First-principles data

r2SCAN run on MgCdS2 (P3m1) finished: largest ωLO among the polar modes = 389 cm-1
r²SCAN and HSE06 run on AuF4 (Fdd2) finished: largest ωLO among the polar modes = 657 cm-1
r2SCAN run on CaZnO2 (Pnma) finished: largest ωLO among the polar modes = 632 cm-1
r2SCAN run on BaB2S3O13 (Pnma) finished: largest ωLO among the polar modes = 1380 cm-1
r2SCAN run on A-lanthanum oxide finished: largest ωLO among the polar modes = 558 cm-1
r2SCAN run on scandium(III) selenide (R-3) finished: largest ωLO among the polar modes = 313 cm-1
r2SCAN run on LaMgAl11O19 (P63mc) finished: largest ωLO among the polar modes = 887 cm-1
r2SCAN run on spinel zirconium(IV) nitride finished: largest ωLO among the polar modes = 710 cm-1
r2SCAN run on AgInZrS4 (Imma) finished: largest ωLO among the polar modes = 349 cm-1
r2SCAN run on RhAsO4 (I4_1md) finished: largest ωLO among the polar modes = 849 cm-1
r2SCAN run on BaBr2·2H2O (C2/c) finished: largest ωLO among the polar modes = 3591 cm-1
r2SCAN run on CaIn2P2 (P63/mmc) finished: largest ωLO among the polar modes = 328 cm-1
r2SCAN run on zinc tetracyanonickelate (P4_2/mcm) finished: largest ωLO among the polar modes = 2247 cm-1
r²SCAN and r²SCAN+rVV10 run on magnesium thioaluminate (R-3m) finished: largest ωLO among the polar modes = 596 cm-1
r2SCAN run on hafnium oxysulfide (P2_13) finished: largest ωLO among the polar modes = 633 cm-1
r2SCAN run on In2GaAlS6 (C2/c) finished: largest ωLO among the polar modes = 500 cm-1
r2SCAN run on Ag2HgGeSeS3 (Cm) finished: largest ωLO among the polar modes = 384 cm-1
r2SCAN run on Ca2Ge3O8 (C2/m) finished: largest ωLO among the polar modes = 748 cm-1
r²SCAN+U and HSE06 run on CoBPO4(OH)2 (P3_121) finished: largest ωLO among the polar modes = 3719 cm-1
r2SCAN run on BaCa2O3 (P-3m1) finished: largest ωLO among the polar modes = 515 cm-1
r²SCAN+U and HSE06 run on CrMoO3 (R-3) finished: largest ωLO among the polar modes = 696 cm-1
r2SCAN run on BaNb2O3(PO4)2 (R-3c) finished: largest ωLO among the polar modes = 1191 cm-1
r2SCAN run on ZrSnO4 (C2/c) finished: largest ωLO among the polar modes = 728 cm-1
PBEsol+U run on AgSb2O6 (C2/m) finished: largest ωLO among the polar modes = 638 cm-1